H-terminated Si₀.₅Ge₀.₅(100)-(2×1) (one H per dimer atom), Al atom (in C2H6Al; bonded to 2 C, and to Ge of the surface) of reacted AlMe3 (split into C2H6Al (on Ge) and CH3 (on Si)), coverage 0.82 per nm²; r²SCAN+rVV10 (remark: one random arrangement of the alloy; other products may be lower); smallest bonded Al–C distance: 1.95 Å; max. Al-C bond distance: 1.96 Å; adsorbate–surface Al–Ge bond length: 2.49 Å; z − z(top heavy atom of the adsorbate-free surface): 2.2 Å
silanol-terminated SiO₂ (α-cristobalite, (101) face) with 4.9 single ≡Si–OH sites per nm², Al atom (in C4H10Al; bonded to 2 C, and to 2 O of the surface) of the adsorbed product of the step O-H* + AlEt3 → O-AlEt2* + C2H6, coverage 0.61 per nm²; r²SCAN+rVV10 (remark: the product may have lower forms); smallest bonded Al–C distance: 1.96 Å; max. Al-C bond distance: 1.97 Å; d_min(Al_ads–O_surf): 1.75 Å; longest adsorbate–surface Al–O bond: 2.01 Å; z − z(top heavy atom of the adsorbate-free surface): 0.9 Å
bare Mo(110), Al atom (in C2H6Al; bonded to 2 C, and to 3 Mo of the surface) of reacted AlMe2Cl (split into C2H6Al (on Mo) and Cl (on Mo)), coverage 0.89 per nm²; r²SCAN+rVV10 (remark: other products may be lower); smallest bonded Al–C distance: 1.96 Å; max. Al-C bond distance: 2.06 Å; d_min(Al_ads–Mo_surf): 2.65 Å; longest adsorbate–surface Al–Mo bond: 2.92 Å; z − z(top heavy atom of the adsorbate-free surface): 2.2 Å